| compound | symmetry | theory | total magnetic moment [μB per formula unit] | magnetization [T] |
|---|---|---|---|---|
| BiCmV$_2$O$_8$ | I$\bar{4}$m2, tetragonal | r²SCAN | 7 | 0.48 |